First-principles data

tetragonal Ge3LaPt (space group I4mm), +3% strain along the [001] axis, no transverse cell relaxation by HSE12s => electronic DOS in a window of about ±0.2 eV centered on the Fermi energy 0.191 states/eV per atom, energy relative to the unstrained structure 8.855 meV/atom, uniaxial normal stress (compression negative) 4.542 GPa
cubic OScZr3 (space group Pm-3m) by PBEsol => lowest q = 0 optical phonon frequency ν_opt (minus sign if imaginary) 154.3 1/cm, electron-phonon coupling strength λ 0.677, electronic mean free path at T = 300 K 2.806 nm